Computed values

Q: What does r²SCAN with HSE06 band edges + a polaron self-interaction correction give for In_Si in disilicon dinitride oxide [#36] (remark: this method missed its lab check on levels)?
A: The E_ZPL (electron capture, initial charge 0) is 5.16 eV, the lattice reorganization energy λ (e⁻ capture, initial q = 0) is 1.01 eV, the average vibrational quantum for electron capture by a centre of charge 0 is 88 meV, the S (Huang–Rhys, lower bound) for e⁻ capture at q = 0 is 11.5, the classical barrier for nonradiative electron capture in the 0 charge state is 4.29 eV and the emission bandwidth at 300 K for electron capture by a center of charge 0 is 0.72 eV.

Task: estimate the harmonic transition-state theory on optB88-vdW//rev-vdW-DF2 result for the reaction Al(C2H5)(dmap)* → Al(C2H5)* + dmap* on Al/Ni-terminated NiAl(110) (dmap: 1-dimethylamino-2-propoxide) (remark: the same calculation in rev-vdW-DF2 missed its lab check on barriers; DFT didn't follow the whole path).
Answer: log10 k_f(200 °C) in s⁻¹ 1.5, log10 k_f(300 °C) in s⁻¹ 3.5, log10 k_f(400 °C) in s⁻¹ 4.9 and log10 of the reverse rate constant in s⁻¹ at 300 °C, per site at unit coverages 9.8

Q: What does r2SCAN give for an interstitial N2 molecule in a-InGaZnO of composition In:Ga:Zn = 4:2:3 (charge 0, incorporated as molecular N2, both N ends free of metal bonds) (remark: a learned potential made the glass)?
A: The r(N–N) is 1.096 Å, the highest harmonic LVM wavenumber of the defect in a rigid host is 2350 cm⁻¹ and the average partial charge of that nitrogen from Bader analysis is -0.07 e.

Q: What does HSE06 (partly with r²SCAN force constants) + T-matrix and Boltzmann transport give for K on Mg's site in MgO [Fm-3m] (charge -1, no free-carrier scattering, 1e20 defects/cm³, 300 K, relaxation-time approximation) (remark: the same calculation in r2SCAN missed its lab check on dopants that give free carriers; the defect's scattering is probably a little low)?
A: The phonon frequency at 50% cumulative lattice thermal conductivity is 5.5 THz and the MFP below which phonons contribute 50% of the lattice thermal conductivity is 38 nm.

Q: What does r²SCAN+rVV10//rev-vdW-DF2 give for the reaction Ru(C2H5)Cp(CO)* → Ru(C2H5)(Cp)* + CO* on Ru(10-15) (remark: this method puts whole depositions too far uphill)?
A: The reaction energy relative to isolated adsorbed species, without coadsorbate interactions is -0.34 eV.

Task: estimate the RPBE-D3//r²SCAN+rVV10 result for benzotriazole adsorbed on diamond(100)-(2×1), with one H on each dimer atom (undissociated, 0.99 molecules/nm²) (remark: not checked against measurements).
Answer: E_ads (negative for stable adsorption) -0.52 eV

Task: estimate the HSE06 result for Co_i in 4H-silicon carbide [#186] (4H polytype, charge 0, spin 1/2, about Cs symmetry, nucleus: C with 4 Si at 1.84 to 1.97 Å and 1 Co at 2.03 Å, 2.03 Å from the atom with the most spin) (remark: this charge is never the stable one).
Answer: smallest-magnitude principal value of the ¹³C hyperfine tensor 0.25 MHz, A(¹³C) principal value (second largest in magnitude) 5.89 MHz, ¹³C hyperfine tensor eigenvalue with the largest absolute value 7.90 MHz and core contribution to A_iso(¹³C) -1.90 MHz

Q: What does HSE06 on r²SCAN+rVV10 geometries give for rock salt GaN with Zn on 12.5% of the cation sites and Mo on 4.17% of the cation sites (stress-free, one quasi-random Ga40Zn6Mo2N48 cell) (remark: the same calculation in r2SCAN+rVV10 missed its lab check)?
A: The energy referenced to the wurtzite polymorph is 799.8 meV per formula unit.

Q: What does RPBE//rev-vdW-DF2 give for CH3Cl on the mixed aluminum/scandium-terminated Al3Sc (111) surface (remark: the same calculation in rev-vdW-DF2 missed its lab check)?
A: The adsorption energy (negative values indicate binding) is -0.10 eV and the formation energy (gas-phase references: CH4, HCl, H2) is 0.83 eV.

Q: What does r²SCAN+rVV10 give for the W/o-Hf0.5Zr0.5O2/W stack in short circuit ((001)-oriented Pca2_1 film, (110)-oriented metal) (8 cation planes thick, ordered alloy, bcc W strained to fit the film, abrupt single-domain model, polarization counted from cubic fluorite, with 1/2 O added and 1/2 H added for each outermost cation at its top interface, polarized toward the top interface) (remark: not checked against measurements)?
A: The top-interface n-type SBH change from its stoichiometric value is -0.28 eV.

Q: What does scalar-relativistic PBE0 give for an isolated system of one neutral silver atom and one neutral thallium atom (different orbitals for different spins, lowest state found) (remark: unlike r2SCAN's)?
A: The net number of unpaired electrons at 1.6 Å is 0.00.

Q: What does B2GP-PLYP-D3(BJ)//ωB97X-D3(BJ) give for gaseous IrMeCl (name: chloro(methyl)iridium) (remark: not checked against measurements; includes a large, rough spin-orbit shift; a ground state's spin is unsure)?
A: The adiabatic electron affinity (anion optimises to a rearranged structure) is 2.70 eV.